With r²SCAN, we obtain for Rb2Zn2OSe2 in C2/m (+1% [100] uniaxial strain) a calculated E_g (direct) of 2.436 eV.
With r²SCAN, we obtain for W3Ti in Pm-3n an electron-phonon mass enhancement parameter λ of 0.790 and a mean free path l_e of conduction electrons at 300 K of 1.855 nm.
Calculations on TiNbAlC in P-3m1 with r²SCAN yield a calculated bandgap energy of 0.00 eV.
Calculations on MgHfZn4 in P6/mmm with rev-vdW-DF2 yield a DOS near E_F (about ±0.2 eV) of 0.293 states/eV per atom.
Calculations on Sr2AlBiO6 in I4/m with GGA-PBEsol yield a lowest zone-centre optic mode frequency (negative when imaginary) of -49.81 1/cm.
Calculations on YCoAl2 in Cmcm (with the lattice vectors of YPdAl2) with PBEsol+DMFT yield a largest long-lived d-shell local moment in the paramagnetic state of 0.169 μ_B, a largest instantaneous d-electron local moment of 1.391 μ_B and a quasiparticle mass renormalization of 1.177.
With r²SCAN, we obtain for SrMn2P2 in P-3m1 (remark: doubtful: it relaxed to a cell whose proportions differ from the given one's by over 8%; without LO-TO splitting) a maximum zone-center phonon frequency (no LO-TO splitting) of 273 1/cm.
With GGA-PBEsol, we obtain for YLaRu2Sn2 in P4mm (with the lattice vectors of CaLaRu2Sn2) a calculated bandgap energy of 0.00 eV.
With PET-MAD-S 1.6 (machine-learned potential), we obtain for YAu4Ag2 in I4/mmm a formation enthalpy of -0.41 eV/atom.
With GGA-PBEsol, we obtain for Ta2WNb3 in Amm2 a room-temperature resistivity of 14.6 μΩ-cm.
Calculations on AlBiO2 in C2/m with optB88-vdW (remark: doubtful: it includes the strain energy of another functional's geometry) yield a formation enthalpy of -2.16 eV/atom.
Experimentally, ZnS (cubic, F-43m) has a thermal conductivity of 26.6 W/(m K) (single crystal, 298 K). Experimentally, ZnS (phase not stated) has a thermal conductivity of 0.27 W/(cm K) (300 K, pulse method). Experimentally, ZnS (wurtzite, P63mc) has a thermal conductivity of 27 W/(m K) (in the basal plane). Calculations on hexagonal zinc monosulfide with GGA-PBEsol yield a lowest zone-centre optic mode frequency (negative when imaginary) of 69.07 1/cm, an average κ_L at 300 K of 40.56 W/(m K), a lattice thermal conductivity perpendicular to the c axis at 300 K of 40.69 W/(m K), a lattice thermal conductivity in the c direction at 300 K of 40.31 W/(m K) and a κ_l,avg (300 K, no isotope scattering) of 46.13 W/(m K).
With DFT-LDA, we obtain for VCo in Pm-3m a cell volume per atom of 11.3 Å^3/atom.
Calculations on CsRbGeBr2Cl2 in I4mm with r²SCAN yield a cell volume per atom of 36.2 Å^3/atom.
With PBEsol+SOC, we obtain for AlZrSiN in P6_3mc (remark: doubtful: it includes the strain energy of another functional's geometry) a formation enthalpy of -0.43 eV/atom.
Calculations on ordered Si0.5Ge0.5Cl2 in Pmn2_1 ((100)-plane biaxial strain: +1%) with HSE06+D3 yield a unit-cell parameter a of 4.079 Å, a b-axis lattice constant of 6.862 Å, a lattice parameter c of 13.28 Å, a ρ of 2.167 g/cc, an avg. NN distance r_NN of 2.090 Å and a minimum distance from Ge to its nearest neighbors of 2.145 Å.
Calculations on CrFe2Pd2 in I4/mmm with r²SCAN (remark: doubtful) yield a unit-cell parameter a of 2.712 Å, a lattice parameter c of 18.63 Å, a ρ of 9.125 g/cc, an avg. NN distance r_NN of 2.635 Å, a minimum distance from Cr to its nearest neighbors of 2.634 Å and a maximum distance from Cr to its first-shell neighbors of 2.712 Å.
With HSE, we obtain for Au2Al2Se3S in P1 a ρ of 7.022 g/cc, an avg. NN distance r_NN of 2.408 Å, a unit-cell parameter a of 3.730 Å, a b-axis lattice constant of 6.372 Å, a lattice parameter c of 7.182 Å and a S–neighbour distance averaged over the 4 closest atoms of 2.424 Å.
With DFT-LDA, we obtain for Y3Ru2Au in P4/mmm (+3% [100] uniaxial strain) (remark: doubtful) a strain energy of 7.290 meV atom⁻¹.
Calculations on Ca3S2Te in P-3m1 with r2SCAN+D4 yield an average electron effective mass of 0.40 mₑ.
As measured, unstrained CoSi2 (Fm-3m) has a plasma energy of 5.8 eV (optical). With AM05, we obtain for fluorite-type cobalt disilicide (+2% biaxial strain in (001), no Poisson relaxation) a DOS near E_F (about ±0.2 eV) of 0.359 states/eV per atom, a mean magnitude of the group velocity on the Fermi surface of 7.243 10⁵ m/s, a direction-averaged Drude plasma frequency of 6.301 eV, a ħω_p,ab of 6.356 eV, an intraband plasma energy for polarisation parallel to the c axis of 6.189 eV and a bulk resistivity × MFP, directional mean of 9.393 10⁻¹⁶ Ω m².
Calculations on TaNb4CN4 in P3m1 with MACE-MPA-0 (machine-learned potential) yield a lowest zone-centre optic mode frequency (negative when imaginary) of 72.64 1/cm.
Calculations on Cu2Bi2O2SSe in P4mm (+2.4% [001] uniaxial strain) with PBEsol+D3(BJ) yield a strain energy of 1.901 meV atom⁻¹ and a uniaxial tensile stress (negative in compression) of 1.717 GPa.
With PBEsol+DMFT, we obtain for Ta4Cr3 in P6/mmm a largest long-lived d-shell local moment in the paramagnetic state of 0.215 μ_B, a largest instantaneous d-electron local moment of 1.987 μ_B and a quasiparticle mass renormalization of 1.148.
With MACE-MPA-0 (machine-learned potential), we obtain for Heusler MnCo2Si in Fm-3m ((110)-plane biaxial strain: +4.5%) a strain energy of 46.51 meV atom⁻¹ and a mean in-plane stress σ_∥ (positive = tensile) of 13.10 GPa.
Calculations on 1T-chromium disulfide with r2SCAN+rVV10 yield a cell volume per atom of 17.2 Å^3/atom.
In the lab, LiTaO3 (R3c) shows a band gap of 4.8 eV. Calculations on ferroelectric lithium metatantalate with HSE06@PBE yield a calculated bandgap energy of 5.65 eV.
Calculations on KLi6AsO6 in R-3m with r²SCAN yield a ρ of 3.247 g/cc, an avg. NN distance r_NN of 1.962 Å, a unit-cell parameter a of 8.030 Å, a lattice parameter c of 6.913 Å and an average nearest-neighbor distance at the 6-coordinate As site of 1.884 Å.
Calculations on MgCuAl in P-62m with r²SCAN yield a DOS near E_F (about ±0.2 eV) of 0.325 states/eV per atom.
With GGA-PBEsol, we obtain for CaMnF6 in R-3 ((0001)-plane biaxial strain: +0.5%) a lowest zone-centre optic mode frequency (negative when imaginary) of 74.26 1/cm.
Calculations on Rb3CuI2 in Immm (+0.5% biaxial strain in the (001) plane) with LDA+U yield a cell volume per atom of 43.1 Å^3/atom.
Calculations on BaSrTe2 in P4/mmm with r²SCAN yield a calculated E_g (direct) of 2.051 eV.